- tetragonal TiNbCN (I-4m2): DFT (LDA) mean atomic volume 10 Å³/atom
- orthorhombic GeAsSe (Pnna), 2D form, 2 layers: DFT (r2SCAN) E_vac − E_VBM 5.9 eV
- monoclinic PdNiAuAg (Cm), Cu dopant on a Pd site, 11.1% Cu: DFT (PBE) (remark: doubtful) D(E) averaged from about 0.4 eV below to about 0.4 eV above E_F 0.896 states/eV per atom, spin polarization around the Fermi energy -37.42 %
- wurtzite AlSb (P63mc), (11-20) face, 10.9 Å film: WC (remark: doubtful: it includes the strain energy of another functional's geometry) surface energy γ 0.6 J/m²
- monoclinic PdNi5 (P2/m): MEAM (force field) Hill shear modulus 80.92 GPa, E_Hill 212.2 GPa, Poisson's ratio from the Hill-averaged bulk and shear moduli 0.311, polycrystalline P-wave velocity 5.593 km/s, isotropic aggregate V_S 2.928 km/s, θ_D from the mean sound velocity 429.2 K
- tetragonal B2Te5 (I4/m), (100) face, 8.0 Å film: DFT (PBEsol) electron affinity χ 4.1 eV
- rhombohedral Ba2PCl (R-3m), (11-20) face, 6.8 Å film: DFT (LDA) surface energy γ 0.8 J/m²
- TaSnSe4 (P-3m1), Al substituting for Sn, 1 in 4: PBE+D3(BJ) D(E) averaged from about 0.4 eV below to about 0.4 eV above E_F 0.390 states/eV per atom
- orthorhombic MgCd2Zn2Te5 (Imm2): DFT (PBEsol) (remark: without LO-TO splitting) highest Γ-point phonon frequency 283 1/cm
- anatase HfO2 (I41/amd), (001) face, 10.5 Å film: DFT (PBEsol) electron affinity χ 2.3 eV [measured: HfO2 (phase not stated): electron affinity 2.7 eV]
- β-PbF2: DFT (PBEsol) a 5.893 Å, ρ 7.959 g/cm³, average nearest-neighbor distance 2.552 Å, shortest interatomic contact 2.552 Å [measured: a = 5.951 Å (cubic, single crystal), density 7.79 g/cm³ (fluorite, single crystal, 300 K, X-ray density)]
- ilmenite-type MgGeO3 (R-3), (0001) surface, 9.2 Å film: DFT (r2SCAN) electron affinity χ 1.6 eV
- rhombohedral CuAl3 (R-3m), (010) face, 8.4 Å film: EAM (force field) surface energy γ 1.2 J/m²
- monoclinic In2AlPAs2 (Cm), (010) face, 6.3 Å film: DFT (LDA) (remark: doubtful: it includes the strain energy of another functional's geometry) surface energy γ 0.8 J/m²
- tetragonal TaNbC2 (P4/mmm), Cr dopant on a Nb site, 1 in 8: DFT (PBEsol) D(E) averaged from about 0.4 eV below to about 0.4 eV above E_F 0.372 states/eV per atom, spin polarization around the Fermi energy 7.92 %, total spin magnetic moment of the cell 1.499 μ_B, largest single-site spin moment (m_max) 1.778 μ_B
- monoclinic In2Ga2Te2SeS (Cm): r²SCAN+D4 hole eff. mass (directional harmonic avg.) 0.258 m_0